First-principles data

| compound | space group | functional | remark | result | lab value |
|---|---|---|---|---|---|
| CsCl-type AgBr | Pm-3m | DFT (PBEsol) | - | theoretical density 7.302 g cm⁻³; average nearest-neighbor distance 3.027 Å; lattice constant a 3.495 Å; mean bond length between the Ag site and its 8 nearest neighbours 3.027 Å | AgBr (bromyrite, Fm-3m): density = 6.473 g/cm³ (298 K) |
| CoNiGeSi | Pmm2, #25 | optB86b-vdW | doubtful: it relaxed to a cell whose proportions differ from the given one's by over 8% | electronic density of states near the Fermi level (within about 0.2 eV) 0.563 states/eV per atom; mean Fermi speed 3.105 10⁵ m/s | - |